Formula & System & Functional & Remark & Result \\
\hline
H-terminated Si(001)-(2×1) with nonrebonded SB steps & reaction SiCl4(g) + H* → SiCl3* + HCl(g) (exchange with a surface group; the two bonds swap partners) at a surface Si atom at a step's edge, lateral cell area of 4.73 nm² & transition-state theory on ωB97M-V//r²SCAN+rVV10 & not checked against measurements & log10(k/s⁻¹) from the adsorbed state at 800 °C -0.2; log10(k/s⁻¹) from the adsorbed state at 1000 °C 1.8 \\
a-SiO2 slab with a surface OH concentration of 4.1 per nm² & reaction O-H* + SiH3(NiPr2) → O-SiH2(NiPr2)* + H2 (first ligand exchange), lateral cell size 1.45 nm² & transition-state theory on HSE06-D3(BJ)//r²SCAN+rVV10 with a CCSD(T) cluster correction & r2SCAN+rVV10 missed its lab check on barriers; one patch of a glass that a learned potential made & log10(k/s⁻¹) from the adsorbed state at 100 °C -7.5; log10(k/s⁻¹) from the adsorbed state at 200 °C -3.2; log10(k/s⁻¹) from the adsorbed state at 300 °C -0.4; log10(k/s⁻¹) from the adsorbed state at 400 °C 1.6 \\
otherwise H-saturated Si(110) & reaction Br* + H* → HBr(g) (recombinative desorption) at two bonded surface atoms (Si-Br and Ge-H), lateral cell area of 1.25 nm² & transition-state theory on r²SCAN+rVV10 & this method missed its lab check on barriers; the products lie above the transition state & log10(k/s⁻¹) at 400 °C -4.1; log10(k/s⁻¹) at 600 °C -0.1; log10(k/s⁻¹) at 800 °C 2.5; log10(k/s⁻¹) at 1000 °C 4.3 \\